Computed values

| compound | symmetry | system | method | remark | result |
|---|---|---|---|---|---|
| In4Al3P6As | P1 | neutral As_P center (site 3 of 6), 28-atom supercell, referenced to the pure elements | r²SCAN | - | defect formation energy 0.13 eV |
| (10-10) hexagonal Laves phase TaV2 surface | - | 8.7-Å-thick slab | HSE06 | - | work function Φ 4.02 eV |
| TiPd4 | I4/m | - | r²SCAN | - | density of electronic states g(E) within roughly 0.2 eV on either side of the Fermi level 0.940 states/eV per atom |
| cupric sulfate (CuSO4) | P21/m | isolated sheet, 1 layer thick | r2SCAN+D4 | not the ground state; doubtful | directionally averaged hole effective mass (harmonic mean) 3.504 m_0 |
| RbPdF6 | R-3m | - | PBEsol | - | elastic constant C33 31.84 GPa; elastic constant C44 3.36 GPa; VRH Poisson's ratio 0.329; v_L (polycrystal) 2.501 km/s; aggregate shear-wave velocity V_S 1.263 km/s; θ_D from the mean sound velocity 166.8 K |
| Ta2Ti3WRu6 | Immm | - | optB86b-vdW | - | density of electronic states g(E) within roughly 0.4 eV on either side of the Fermi level 0.722 states/eV per atom |
| AgGa7 | Fm-3m | neutral Ga_i center, simulation box of 32 atoms | HSE06 | - | density of electronic states g(E) within roughly 0.4 eV on either side of the Fermi level 0.327 states/eV per atom |
| (110) Ta3Ni2 surface | I4/mmm | 4.5-Å-thick slab | r²SCAN | - | theoretical electronic band gap 0.00 eV |
| In2Al5As6Sb | Cm | Zn_Al center (site 1 of 5), site fraction 1/10 | HSE06 | - | energy of substitution 1.38 eV |
| PdNi2Sn4 | R-3m | neutral V_Sn center (10-fold site), 28-atom supercell, referenced to the pure elements | PBEsol | - | defect formation energy 1.65 eV |
| Sc2GaAl5N8 | Cm | neutral V_Al center (site 3 of 4), 32-atom supercell, referenced to the pure elements | HSE06 | doubtful: it includes the strain energy of another functional's geometry | defect formation energy 9.17 eV |
| (100) Y3Sc2InN6 surface | C2/m | 10.0-Å-thick slab | r²SCAN | - | theoretical minimum vertical band gap 1.186 eV |
| MnPd3 | P63/mmc | neutral O interstitial, 24-atom cell | r²SCAN | - | maximum displacement of a host atom from its unrelaxed position 0.200 angstrom |
| (001) RbSrCl3 surface | Pnma | 11.4-Å-thick slab | HISS | - | ionization potential (IP) 8.22 eV |
| dimagnesium germanide (Mg2Ge) | P4/nmm | Pb_Mg center (12-fold site), site fraction 1/16 | r²SCAN | - | density of electronic states g(E) within roughly 0.4 eV on either side of the Fermi level 0.239 states/eV per atom |
| CoVO4 | C2/m | Ti_V center, site fraction 1/6 | r²SCAN | - | total spin magnetic moment of the cell 1 Bohr magnetons; maximum site-projected spin moment 0.706 Bohr magnetons |
| AlGa3O4 | C2 | - | LDA | doubtful: it includes the strain energy of another functional's geometry | energy of mixing ΔE_mix (reference states: GaO and AlO, both in space group Immm) -24.71 meV per atom |
| Sr2Pd4Sn3As | P-4m2 | Au_Pd center (site 3 of 3), site fraction 1/16 | PBEsol | - | density of electronic states g(E) within roughly 0.4 eV on either side of the Fermi level 0.483 states/eV per atom |
| La2YIn3S6 | C2/m | - | HSE06 | - | atomic volume 27.9 Å³ per atom |
| Ge3Si5C6 | P1 | B_C center (site 6 of 6), site fraction 1/12 | GFN1-xTB (tight binding) | - | density of electronic states g(E) within roughly 0.4 eV on either side of the Fermi level 0.032 states/eV per atom |
| Ba3AuAg3 | - | (100)-oriented film, thickness t ≈ 11 Å (ordered-cell indices) | HSE06 | - | theoretical electronic band gap 0.00 eV |
| Cd3HgS3Se | Cm | Au substituting for Hg, 1 in 4 | PBEsol | doubtful: the moment doesn't fit the electron count, so bands are partly filled on this k-mesh | theoretical energy separation between the highest filled and lowest empty states 0.000 eV |
| In5Cl3I2 | C2/m | - | HSE03 | - | theoretical electronic band gap 1.69 eV |
| lutetium scandium oxide (LuScO3) | Pnma | (100) slab, 8.4-Å-thick slab | r2SCAN+rVV10 | - | E_vac − E_CBM 2.63 eV |